Simulation summary

CaMn2Bi2 (No. 11), (11-1) facet | band alignment (HSE06, as a correction to r2SCAN+rVV10) (remark: about 0.4 eV more on a face of like energy) | electron injection barrier from GaAs at the most stable face (HSE06): 0.20 eV